Simulation summary

* MgPbSSe (#156): HSE06@PBE calculated band-gap energy 1.59 eV
* InPb4Te5 (#139), -3% uniaxial strain along [100]: GFN1-xTB (tight binding) elastic strain energy 2.089 meV/atom, uniaxial stress (tension positive) -0.999 GPa
* ferroelectric orthorhombic hafnium oxide, +2% uniaxial strain along [100], other dimensions held: HSE06@PBE calculated band-gap energy 6.29 eV [lab value: unstrained HfO2 (amorphous): band gap = 5.7 eV (electron energy loss spectroscopy)]
* CuCl2 (copper(II) chloride), two-dimensional crystal, +3% uniaxial strain in its plane, at right angles to a shortest lattice vector: SevenNet-0 (machine-learned potential) elastic strain energy 0.712 meV/atom, 2D uniaxial stress σ (positive in tension) 0.188 N/m
* MoS5Ti (#6): DFT (PBE) formation energy per atom -0.45 eV atom⁻¹
* MoSi2-type PdTi2 (#139): r²SCAN+rVV10 calculated band-gap energy 0.00 eV
* B4CoCrNi2 (#6), +0.75% biaxial strain in the (001) plane: MACE-MPA-0 (machine-learned potential) elastic strain energy 1.042 meV/atom, mean in-plane stress σ_∥ (positive = tensile) 2.760 GPa
* NaYAsBr (R3m): DFT-LDA (remark: without LO-TO splitting) highest optical phonon frequency at Γ 211 cm⁻¹